| formula | space group | functional | remark | energy relative to the P4/ncc phase [meV atom⁻¹] |
|---|---|---|---|---|
| WO₃ | P-42₁m, tetragonal | DFT (PBE) | doubtful: it includes the strain energy of another functional's geometry | -6.32 |
| WSe3 | P4/nmm | DFT (PBEsol) | - | 283.1 |